tetragonal Sc5Co2PdIn2 (space group P4/mbm) by DFT-r2SCAN -> largest sphere-integrated spin magnetic moment 0.75 μ_B, average spin splitting in the highest 1 eV of occupied states 0.038 eV, average spin splitting within 1 eV above the conduction band minimum 0.026 eV